ScHfGe4 (010) (space group Amm2), 3.8 Å slab
functional: hybrid DFT (HSE06)
remark: doubtful
workfunction: 4.53 eV

HfPt2Au (110) (space group P4/mmm), 4.9 Å slab
functional: MACE-MPA-0 (machine-learned potential)
surface energy: 1.11 J/m^2